a 4-atom Co cluster on TiN(111), with a full layer of O in the places of the next N, and H on one O in three, lowest heaped or upright form by r²SCAN+rVV10 (remark: an idealized termination) → closest Co···Co contact within the cluster 2.17 angstrom, shortest distance to a surface O atom 1.85 angstrom, Bader net charge on the supported cluster (positive = electron-deficient) 0.84 e, net spin magnetisation of the cluster by Hirshfeld partitioning 8.7 Bohr magnetons, adhesion energy of the cluster to the support, without cluster relaxation energy (positive = attractive) 3.56 eV